Ge/Si0.53125Ge0.46875, coherently strained to (001)-oriented Si0.25Ge0.75 was studied in HSE06 + spin-orbit coupling, where its CBM of the second layer relative to the first layer equals -0.327 eV, its VBM of the first layer relative to the second layer equals 0.430 eV, its calculated band gap E_g of the first layer equals 0.704 eV and its calculated band gap E_g of the second layer equals 0.807 eV.
the TiO2(110) (P4_2/mnm)/CdSe(110) (F-43m) heterointerface was studied in r²SCAN+rVV10 with HSE06 band edges, where its VBM of the film relative to the substrate equals -2.34 eV and its CBM of the film relative to the substrate equals -0.351 eV.
Within r²SCAN+rVV10 with HSE06 band edges, 1L Sb2Te3/PtTe (remark: this method failed a lab check: a barrier's change between two contacts, against spectra) is found to have an n-type Schottky barrier height of 0.254 eV and a p-type Schottky barrier height of 0.480 eV.
a bilayer with ZrS2 on top of HfNBr was studied in r²SCAN+rVV10 with HSE06 band edges (remark: this method failed a lab check: barrier for holes), where its VBM of the bottom layer relative to the top layer equals 0.0174 eV.
the Ba2ZnAs2(010) (Ibam)/SrTe(100) (Fm-3m) heterointerface was studied in r²SCAN+rVV10 with HSE06 band edges, where its VBM of the film relative to the substrate equals 0.853 eV and its CBM of the film relative to the substrate equals -0.228 eV.
the AlInN2(010) (Pmc2_1) [wurtzite (10-10)]/Al2O3(01-12) (R-3c) interface was studied in r²SCAN+rVV10, where its work of separation W_sep equals 1.27 J/m^2, its shortest interfacial contact distance equals 2.02 Å and its interface dipole equals -0.457 eV.
the AgGaTe2(110) (I-42d)/BiCuS2(100) (Pnma) interface was studied in r²SCAN+rVV10, where its work of separation W_sep equals 0.409 J/m^2, its shortest interfacial contact distance equals 2.26 Å and its interface dipole equals 0.396 eV.
Lu3Zr on amorphous ZrO2 was studied in r²SCAN with HSE06 band edges (remark: a learned potential made the glass; doubtful), where its p-type Schottky barrier height equals 4.37 eV.
the As2S3(010) (P2_1/c)/Bi2Te3(0001) (R-3m) heterointerface was studied in r²SCAN+rVV10 with HSE06 band edges, where its VBM of the film relative to the substrate equals -0.823 eV and its CBM of the film relative to the substrate equals 1.62 eV.
Within r²SCAN+rVV10, the Co(100) (Fm-3m)/ZnAs2(100) (P2_1/c) interface is found to have a shortest interfacial contact distance of 2.30 Å and an interface dipole of -0.122 eV.
Ir(001) on TiO2(101) (anatase structure) was studied in r²SCAN+rVV10 with HSE06 band edges, where its n-type Schottky barrier height equals 0.443 eV.
P63/mmc Ti(10-11) on P4/mmm TiAl(110) was studied in r²SCAN+rVV10, where its work of separation W_sep equals 3.83 J/m^2, its shortest interfacial contact distance equals 2.69 Å and its contact potential difference Φ(film) − Φ(substrate) equals -0.314 eV.
a Ti2AlN(0001) (P6_3/mmc)/CuGaTe2(103) (I-42d) stack was studied in r²SCAN+rVV10 with HSE06 band edges (remark: this method failed a lab check: a barrier's change between two metals on one substrate), where its n-type Schottky barrier height equals 0.714 eV and its p-type Schottky barrier height equals 0.485 eV.
Within r²SCAN+rVV10, the CsS(011) (Immm)/SrTiO3(110) (Pm-3m) interface is found to have a work of separation W_sep of 0.434 J/m^2, a shortest interfacial contact distance of 2.78 Å and an interface dipole of -1.93 eV.
MnAl2Si [P6_3/mmc] was studied in r²SCAN, where its V/N equals 13.7 Å³/atom.
Within r²SCAN+rVV10 with HSE06 band edges, the Te(10-10) (P3_121)/FeF2(101) (P4_2/mnm) heterointerface is found to have a VBM of the film relative to the substrate of 1.14 eV and a CBM of the film relative to the substrate of -2.16 eV.
Within r²SCAN+rVV10 with HSE06 band edges, the CsCuO(100) (Cmcm)/BaTe(100) (Fm-3m) heterointerface is found to have a VBM of the film relative to the substrate of 0.278 eV and a CBM of the film relative to the substrate of 0.422 eV.
Within r²SCAN+rVV10 with HSE06 band edges, monolayer phosphorene on ZrTe2 (remark: this method failed a lab check: a barrier's change between two contacts, against spectra) is found to have an n-type Schottky barrier height of 1.08 eV and a p-type Schottky barrier height of 0.433 eV.
Within r²SCAN+rVV10, the La2O3(0001) (P-3m1)/Li2CN2(213) (I4/mmm) interface is found to have a work of separation W_sep of 0.803 J/m^2, a shortest interfacial contact distance of 1.91 Å and an interface dipole of -0.637 eV.
Within r²SCAN+rVV10 with HSE06 band edges, a Cu(111) (Fm-3m)/SrSe(100) (Fm-3m) stack (remark: this method failed a lab check: a barrier's change between two metals on one substrate) is found to have an n-type Schottky barrier height of 0.929 eV and a p-type Schottky barrier height of 2.01 eV.
Within r²SCAN+rVV10 with HSE06 band edges, the ScN(100) (Fm-3m)/InGaO3(10-12) (P6_3/mmc) heterointerface is found to have a VBM of the film relative to the substrate of 2.05 eV and a CBM of the film relative to the substrate of -0.325 eV.
Within r²SCAN+rVV10, the V3Sb(100) (Pm-3n)/HfN(100) (Fm-3m) interface is found to have a work of separation W_sep of 3.00 J/m^2, a shortest interfacial contact distance of 2.03 Å and a contact potential difference Φ(film) − Φ(substrate) of 1.33 eV.
Within r²SCAN+rVV10, Fm-3m Pt(111) on I-42d CdSnP2(110) is found to have a shortest interfacial contact distance of 2.21 Å and an interface dipole of 1.24 eV.
Within r²SCAN+rVV10, Fm-3m Ni(110) on I-42m Cu2CdGeTe4(110) (remark: this method failed a lab check: work of separation) is found to have a work of separation W_sep of 2.35 J/m^2.